DFT results

In2Se2S (space group I4_1md), Ho-for-In substitution | HSE (remark: 4f levels left out) | transition level above valence band (0/-2): 2.21 eV | transition level below conduction band (0/-2): 0.14 eV